First-principles data

Within r²SCAN, SrYCuS3 (Pnma) is found to have an electric field gradient Vzz at Sr of 1.60 ×10²¹ V/m², a strontium electric field gradient (EFG) asymmetry parameter of 0.73, an abs(CQ) for Sr of 11.8 MHz, a highest pure quadrupole resonance frequency of strontium of 1.87 MHz, an electric field gradient Vzz at Y of -1.47 ×10²¹ V/m² and an yttrium electric field gradient (EFG) asymmetry parameter of 0.93. Within r²SCAN, CaNb₄O₆ (P4/mmm, No. 123) is found to have an elastic shear modulus of 98.9 GPa, a tensile modulus of 255 GPa, a Poisson's ratio ν of 0.29, a calculated density of 6.07 g/cm^3, a bulk modulus B of 198 GPa and an AU of 1.2. Rb₂BrF₇ (C2/c, No. 15) was studied in r2SCAN shifted to the HSE06 gap, where its a-axis refractive index at 589 nm equals 1.69, its refractive index at 589 nm normal to the ab plane equals 1.77 and its n (E ∥ b, λ = 589 nm) equals 1.78. Within r2SCAN+rVV10, AmOI (P4/nmm, No. 129) is found to have an absorption cross section per unit volume of a small sphere in water from 400 to 700 nm of 1.4 μm²/μm³ and an absorption cross section per unit volume of a small sphere in water from 700 to 1350 nm of 3.3 μm²/μm³. Within r²SCAN, CaPt2B2C (I4/mmm) is found to have an ε2^inter(3 eV) of 14 and an ε2^inter(5 eV) of 5.6. The 121Sb Mössbauer spectrum of CaCu₃Cr₂Sb₂O₁₂ (Pn3̄, No. 201) was studied in r²SCAN, where its isomer shift (IS) at the Sb site relative to InSb equals 8.16 mm/s, its quadrupole coupling eQV_zz at the Sb site equals 0.69 mm/s, its electric field gradient Vzz at Sb equals -1.58 ×10²¹ V/m² and its antimony electric field gradient (EFG) asymmetry parameter equals 0.00. Sr₂CaPd₄Zn₃ (P4̄m2, No. 115) was studied in r²SCAN, where its number of electrons in occupied 4d states per Pd atom equals 9.7, its occupied Pd 4d band center relative to the Fermi level equals -3.07 eV, its number of electrons in occupied 3d states per Zn atom equals 10 and its occupied Zn 3d band center relative to the Fermi level equals -7.34 eV. HfFeCoIn (F-43m) was studied in r²SCAN, where its V/N equals 15.6 Å3/atom.